When Hg₃MgCd₄S₄Se₄ (space group P3m1) is calculated with DFT-PBE (remark: doubtful: it includes the strain energy of another functional's geometry), the mixing enthalpy with respect to P3m1 CdMgSSe and P3m1 CdHgSSe is 3.419 meV atom⁻¹.